Calculated properties

Formula & Symmetry & Case & Functional & Energy relative to the P3m1 structure [meV/atom] \\
\hline
4H-ZnS & No. 186 & P63mc starting geometry & r2SCAN meta-GGA & 0.87 \\